[TASK] nitrogen dangling bond with three Ga neighbours plus an added F atom, near the interface of an Al₂SiO₅ on GaN(0001) stack, 1.2 Å into the GaN from interface 2, the N face, (000-1), of GaN against Al2SiO5 (remark: one site in one model; one charge is only metastable; a lower structure may be missing; the passivant doesn't stay bonded at the defect; the defect moves or rebonds away from this site; its depth differs with its charge; the same calculation in HSE06 missed its lab check): transition level above valence band of GaN (0/-1) = -0.67 eV
[TASK] interstitial O near the interface of SiO₂ on the polar faces of GaN, 0.8 Å into the amorphous SiO2 from interface 1, the Ga face, (0001), of GaN against SiO2, bonded to 2 Ga + 1 Si at charge +1, bonded to 1 Ga + 1 Si at charge -2 (remark: one site in one model; one charge is only metastable; the defect moves or rebonds away from this site; the same calculation in HSE06 missed its lab check): transition level above valence band of GaN (+1/0) = -0.15 eV
[HSE06 hybrid DFT] near-interface O interstitial at Al₂O₃ on GaN(0001), 0.0 Å into the GaN from interface 2, the N face, (000-1), of GaN against Al2O3, bonded to 3 Ga at charge +2, bonded to 3 Al at charge -2 (remark: one site in one model; a metastable level; not converged with the cell's size; its depth differs with its charge; this method missed its lab check): transition level above valence band of GaN (-1/-2) = 0.91 eV, transition level below conduction band of GaN (-1/-2) = 2.30 eV, transition level above valence band of amorphous Al2O3 (-1/-2) = 2.35 eV, transition level below conduction band of amorphous Al2O3 (-1/-2) = 3.09 eV
[HISS] Ga dangling bond (backed by three N) with added NH2 near the interface of HfO2 on GaN(0001), 0.7 Å into the GaN from interface 1, the Ga face, (0001), of GaN against HfO2 (remark: one site in one model; a metastable level in HSE06; a lower structure may be missing; the passivant also bonds to other atoms; its depth differs with its charge; the same calculation in HSE06 missed its lab check): transition level above valence band of GaN (+2/+1) = 1.81 eV, transition level above valence band of GaN (+1/0) = 0.47 eV
[TASK] an N vacancy near the interface of Si3N4 on the polar faces of GaN, 1.5 Å into the amorphous Si3N4 from interface 1, the Ga face, (0001), of GaN against Si3N4 (remark: one site in one model; a metastable level in HSE06; the defect moves or rebonds away from this site; the same calculation in HSE06 missed its lab check): transition level above valence band of GaN (+1/0) = 2.08 eV, transition level above valence band of GaN (0/-1) = 1.32 eV